Computed values

Task: estimate the transition-state theory on r2SCAN+rVV10 with PBEsol's prefactor result for a single Ru adatom on a single pseudomorphic layer of Ni on Cu(100) (remark: not checked against measurements; the adatom is metastable, as it's lower once it enters or rearranges the surface; the added element's arrangement is assumed; the prefactor is assumed, and may be tenfold off).
Answer: Γex per path for adatom exchange with a surface atom at 25 °C 3.9 s⁻¹, Γex per path for adatom exchange with a surface atom at 100 °C 990 s⁻¹, Γex per path for adatom exchange with a surface atom at 250 °C 550000 s⁻¹ and Γex per path for adatom exchange with a surface atom at 400 °C 1.8e+07 s⁻¹